DFT results

Within HSE06, TaNbMo₂ (space group F4̄3m) is found to have a density of states within about 0.2 eV of the Fermi level of 0.668 states/eV per atom and a mean Fermi velocity of 7.116 10⁵ m/s.

Within BEEF-vdW, AlNb₂B₆ (space group P6/mmm) (on the lattice of MgNb2B6) is found to have a density of states within about 0.2 eV of the Fermi level of 0.267 states/eV per atom.

Within r2SCAN, CsHSe (space group P2₁/m) is found to have a mean electron mass of 0.38 m_e.

Within rev-vdW-DF2, 4H-SnS₂ is found to have a volume of 23.2 Å³/atom.

Within HSE06, TlAgS (space group P6̄m2) is found to have a calculated smallest direct gap of 0.855 eV.

Within PBEsol, Nb5VIn2 (space group I4/mmm) is found to have a density of states within about 0.2 eV of the Fermi level of 0.606 states/eV per atom.

Within r2SCAN+rVV10, AgMg₂AlO₄ (space group I4̄2m) is found to have a mean electron mass of 0.35 m_e.

Be4TeSe3 (space group Amm2) was studied in r2SCAN, where its mean electronic relative permittivity equals 5.702 and its long-wavelength refractive index (mean over directions) equals 2.388.

Within PBEsol, Mg₂CdSn₂Te₅ (space group R3m) (remark: without LO-TO splitting) is found to have a top optical phonon of 254 cm-1.

MoFe₂ScN (space group P4/mmm) was studied in SevenNet-l3i5 (machine-learned potential) (remark: not the ground state), where its bulk modulus equals 174 GPa.

Mn₃Fe₂RuNi₃Ga₃ (space group Imm2) was studied in r2SCAN, where its volume equals 12.0 Å³/atom.

Within PBEsol, YZn5Sb (space group P4/mmm) (remark: without LO-TO splitting) is found to have a top optical phonon of 200 cm-1.

Mn₂FeCoAl₈ (space group I4/mmm) was studied in r2SCAN, where its density of states within about 0.4 eV of the Fermi level equals 0.299 states/eV per atom, its spin polarisation near the Fermi level equals -17.13 % and its largest spin moment on one atom equals 2.887 μB.

Zr₄S₃SeTe₄ (space group P3m1) was studied in rVV10, where its density equals 5.195 g/cm³, its mean distance to the nearest neighbour equals 2.725 Å, its lattice constant a equals 3.872 Å, its lattice constant c equals 25.86 Å and its mean distance from the Zr site to its 6 nearest neighbours equals 2.783 Å.

TaO2H (space group R3m) was studied in r2SCAN+D3(BJ) (remark: without LO-TO splitting), where its top optical phonon equals 2194 cm-1.

PdTe2 (space group P-3m1) (+1% uniaxial strain along [11-20]) was studied in LDA+SOC, where its density of states within about 0.2 eV of the Fermi level equals 0.515 states/eV per atom and its mean Fermi velocity equals 5.828 10⁵ m/s.